First-principles data

Within r2SCAN-L, a neutral C monovacancy (next to 2 Si and 2 Ta) in tetragonal TaSiC2 in P-4m2, tetragonal (32-atom supercell, elemental reference states) (remark: doubtful: it includes the strain energy of another functional's geometry) is found to have a formation energy of 1.88 eV.

Within PBEsol, a neutral Be monovacancy in rhombohedral Cs4BeP2 in R-3m, rhombohedral (28-atom supercell, elemental reference states) is found to have a formation energy of 1.21 eV.

Within r²SCAN, a neutral Mg-on-Pt antisite (next to 4 Al and 8 Pt) in tetragonal MgPt6Al in P4/mmm, tetragonal (32-atom supercell, elemental reference states) is found to have a formation energy of -1.04 eV.

Within SevenNet-0 (machine-learned potential), a neutral native O interstitial in trigonal Ti6NO2 in P-31m, trigonal (27-atom supercell, elemental reference states) is found to have a formation energy of -4.70 eV.

A neutral Pt monovacancy in trigonal Hf3PtSe8 in P-3m1, trigonal (48-atom supercell, elemental reference states) was studied in r2SCAN+D3(BJ)+SOC (remark: doubtful: it includes the strain energy of another functional's geometry), where its formation energy equals 4.19 eV.

A neutral native Ti interstitial in trigonal Ti3AgS6 in P-31c, trigonal (40-atom supercell, elemental reference states) was studied in r²SCAN, where its formation energy equals -1.34 eV.

The neutral Cu interstitial in orthorhombic ordered Ge0.75Si0.25 in Cmcm, orthorhombic (Ge-rich case, periodic cell with 32 atoms) was studied in PBEsol, where its formation energy equals 1.53 eV.

Within vdW-DF-cx, a neutral Sr-on-Mg antisite (next to 8 Mg and 2 Pt) in triclinic SrMg11Pt in P-1, triclinic (26-atom supercell, elemental reference states) (remark: doubtful: it includes the strain energy of another functional's geometry) is found to have a formation energy of 1.18 eV.

Within r2SCAN+D3(BJ)-ATM, a neutral native Cs interstitial in trigonal Cs2NaVI6 in P-3m1, trigonal (30-atom supercell, elemental reference states) (remark: doubtful: it includes the strain energy of another functional's geometry) is found to have a formation energy of -2.45 eV.

A neutral Pt monovacancy in rhombohedral Ru3PtGa4 in R-3m, rhombohedral (32-atom supercell, elemental reference states) was studied in PBEsol, where its formation energy equals 2.11 eV.

Within optB88-vdW, a neutral Ge-on-Ca antisite in tetragonal CaGeN in P4/nmm, tetragonal (24-atom supercell, elemental reference states) (remark: doubtful: it includes the strain energy of another functional's geometry) is found to have a formation energy of 3.65 eV.

A neutral Ta-on-Hf antisite (site 2 of 2) in monoclinic Hf3Ta4C7 in C2/m, monoclinic (42-atom supercell, elemental reference states) was studied in PBEsol, where its formation energy equals 0.34 eV.

Within PET-OMat-S (machine-learned potential), a neutral Se monovacancy (site 1 of 5) in trigonal ordered Hf0.2Ti0.8SeTe in P3m1, trigonal (45-atom supercell, elemental reference states) (remark: doubtful: it includes the strain energy of another functional's geometry) is found to have a formation energy of 2.26 eV.

A neutral Sr vacancy (8-fold site) in Sr5Ga2Sn in Fmmm (32-atom cell, from the pure elements) was studied in PBEsol, where its formation energy equals 1.68 eV.

A neutral native Sn interstitial in hexagonal ScZrSnC in P-6m2, hexagonal (32-atom supercell, elemental reference states) was studied in PET-OMAD-S (machine-learned potential), where its formation energy equals 3.80 eV.

A neutral Ar interstitial in SrZnGa in Imm2 (24-atom cell, from the pure elements) was studied in MACE-MPA-0 (machine-learned potential), where its formation energy equals 0.17 eV.

A neutral Sn-on-Zr antisite in hexagonal HfZrSnN in P-6m2, hexagonal (32-atom supercell, elemental reference states) was studied in r²SCAN (remark: doubtful), where its formation energy equals 4.19 eV.

Within HSE06, a neutral N monovacancy (3-fold site) in orthorhombic Hf3N2O3 in Cmc21, orthorhombic (32-atom supercell, elemental reference states) is found to have a formation energy of 4.79 eV.

Within r²SCAN, a neutral native Te interstitial in trigonal ordered Hg0.5Zn0.5Se0.5Te0.5 in P3m1, trigonal (32-atom supercell, elemental reference states) is found to have a formation energy of 3.21 eV.

The neutral C interstitial in hexagonal BaLaPt8B2 in P6/mmm, hexagonal (36-atom supercell, elemental reference states) was studied in HSE06 (remark: doubtful: it includes the strain energy of another functional's geometry), where its formation energy equals 3.15 eV.

A neutral Na monovacancy in orthorhombic Na2Pd3O4 in Immm, orthorhombic (36-atom supercell, elemental reference states) was studied in PBEsol, where its formation energy equals 2.04 eV.

Within SOGGA, the neutral O interstitial in hexagonal CuZn15 in P-6m2, hexagonal (Zn-rich case, periodic cell with 48 atoms) (remark: doubtful: it includes the strain energy of another functional's geometry) is found to have a formation energy of -1.44 eV.

A neutral Se monovacancy in monoclinic CdHg2S2Se in C2, monoclinic (24-atom supercell, elemental reference states) was studied in MACE-MPA-0+D3(BJ) (machine-learned potential), where its formation energy equals 1.38 eV.

A neutral Se monovacancy (site 1 of 2) in orthorhombic ordered ScSe0.75S0.25 in Cmmm, orthorhombic (32-atom supercell, elemental reference states) was studied in PBEsol, where its formation energy equals 3.62 eV.